Computed values

r2SCAN predicts that LiTiRuGe (space group F4̄3m) has a theoretical band-gap energy of 0.00 eV.
DD-r2SCANH with spin-orbit coupling predicts that Sb₂OSeS (space group C2/m) has a theoretical band-gap energy of 1.75 eV.